Computed values

At the LAK on r²SCAN geometries level, a Ga atom (bonded to 4 O; 3.54 Å from the defect) at interstitial H (charge -1; as a hydroxyl; nearest metals Ga at 2.4 Å, Ga at 2.5 Å, Zn at 2.5 Å, Ga at 2.6 Å and In at 2.7 Å) in amorphous InGaZnO4 (cooled at 3 K/ps) (remark: such values missed their lab check; a learned potential made the glass; metals trap two of the electrons, and in HSE06 such forms are almost never as stable as charge +1; includes a lasting rearrangement of the glass; the sign means little, as η is near 1) shows a quadrupole coupling C_Q of ⁷¹Ga of 10.1 MHz.